First-principles data

| crystal | case | method | remark | harmonic wavenumber of the band's lowest mode [cm-1] | harmonic wavenumber of the band's highest mode [cm-1] |
|---|---|---|---|---|---|
| Ru(0001) with no preadsorbed species | band of the antisymmetric C-H stretch of CH3 bonded to N (the highest in wavenumber of 3 such; 2 modes per cell) at the reacting site after the step Ta(NMe2)5 → Ta(NMe2)4* + NMe2*, cell area 1.0 nm² | r²SCAN+rVV10 | such values missed their lab check in r2SCAN+rVV10; the product may have lower forms | 3101 | 3115 |
| α-cristobalite SiO2(101) surface with 4.9 single silanol groups per nm² | band of the C-H stretch of CH bonded to two C and Ru (5 modes per cell) at the reacting site after the step O-H* + RuCpEt(CO)2 → O-Ru(C5H5)(CO)2* + C2H6, cell area 1.6 nm² | r²SCAN+rVV10 | such values missed their lab check in r2SCAN+rVV10; the product may have lower forms | 3218 | 3245 |
| Ir(111) with fcc-site O at one-quarter-monolayer coverage in a (2×2) arrangement | band of the bend of CH bonded to two C and Ru (the 6th highest in wavenumber of 6 such; 3 modes per cell) at the reacting site after the step Ru(EtCp)2 → C14H17Ru* + H* (Ru(EtCp)2 dissociates at a C-H bond of an ethyl's CH3), cell area 1.0 nm² | r²SCAN+rVV10 | such values missed their lab check in r2SCAN+rVV10; the product may have lower forms | 811 | 826 |
| otherwise H-covered Ge(110) | band of the bend of GeH bonded to three Ge (2 modes per cell) beside the reacting site before the step GeH4(g) → GeH3* + H* (at two bonded surface atoms (bare Ge and bare Ge)), 1.4 nm² cell | r²SCAN+rVV10 | - | 566 | 580 |
| otherwise H-covered Si(110) | band of the Si-H stretch of SiH bonded to three Si (4 modes per cell) at the reacting site after the step GeCl4(g) → GeCl3* + Cl* (at two bonded surface atoms (bare Si and bare Si)), 1.3 nm² cell | r²SCAN+rVV10 | the product may have lower forms | 2182 | 2198 |